compound & method & remark & result \\
\hline
hexagonal WC(10$\bar{1}$0) deposited on cubic LaPd$_3$(110) & r²SCAN+rVV10 & - & work of separation 3.67 J/m²; shortest distance across 1.97 Å; contact potential 1.26 eV \\
cubic SrO(100) deposited on tetragonal HfO$_2$(100), coincidence cell 3 & r²SCAN+rVV10 & - & work of separation 1.05 J/m²; shortest distance across 2.09 Å; interface dipole -1.83 eV \\
fcc Au(111) deposited on chalcopyrite CuAlTe$_2$(110), coincidence cell 2 & r²SCAN+rVV10 & this method failed a lab check: work of separation & work of separation 0.994 J/m² \\
tetragonal SnO$_2$(101) deposited on orthorhombic Al$_4$CO$_4$(010) & r²SCAN+rVV10 & - & work of separation 2.10 J/m²; shortest distance across 1.83 Å; interface dipole 0.144 eV \\
hexagonal Ti(0001) deposited on cubic BaMoO$_3$(111) & r²SCAN+rVV10 & - & work of separation 3.35 J/m²; shortest distance across 1.96 Å; contact potential 0.816 eV \\
cubic RbF(100) deposited on orthorhombic BaSiO$_3$(001) & r²SCAN+rVV10 & - & work of separation 0.395 J/m²; shortest distance across 2.66 Å; interface dipole -1.04 eV \\
cubic ScS(100) deposited on L21 Co$_2$FeAl(100) & r²SCAN+rVV10 & - & work of separation 2.00 J/m²; shortest distance across 2.24 Å; contact potential -1.42 eV \\
P4/mmm TiAl(101) on P42/mnm SnO2(101) & r²SCAN+rVV10 & this method failed a lab check: work of separation & work of separation 4.81 J/m² \\